Calculated properties

Formula & Case & Method & Remark & Result \\
\hline
Ru substituting for Si at the coincidence interface of Si-terminated CoSi2(111) with two sheets of graphene & one solute atom per 1.10 nm², matched at 3:7 surface cells, rotated by 10.9°, graphene strained by 0.1% and 0.1% & rev-vdW-DF2 & not checked against measurements; an idealized interface, with no sites tried inside the graphene; the solute relaxes over 1 Å off that site & lowest segregation energy, referenced to a substitutional site in bulk CoSi2 (negative values favour segregation) -0.44 eV \\
S substituting for Co at the Σ11 (113)[1-10] symmetric tilt grain boundary in fluorite CoSi2 & one solute atom per 0.94 nm² & RPBE & not checked against measurements; the solute relaxes over 1 Å off that site & lowest segregation energy, referenced to a substitutional site in bulk CoSi2 (negative values favour segregation) -0.72 eV \\
Si-site Ag at the coincidence heterointerface of CoSi2(111) (Si termination) with TaN(0001) (WC prototype, Ta termination) & most open Si site, solute density 1/0.86 nm⁻², coincidence cell 7:12, twist 10.9°, ε(TaN) = -2.2%, -2.2% & r2SCAN meta-GGA & not checked against measurements; an idealized interface, with no sites tried inside the TaN & E_seg relative to a substitutional site in bulk CoSi2 (negative if bound) 0.48 eV \\
Al substituting for Si at the coincidence CoSi2–w-AlN interface (Si-terminated CoSi2(111), N-terminated AlN(000-1)) & one solute per 1.10 nm² of interface, lattice-matched at 9:13 surface cells with a 13.9° twist, mismatch strain of 0.7% and 0.7% taken up by AlN & r2SCAN meta-GGA & not checked against measurements; an idealized interface, with no sites tried inside the AlN & lowest segregation energy, referenced to a substitutional site in bulk CoSi2 (negative values favour segregation) -1.00 eV \\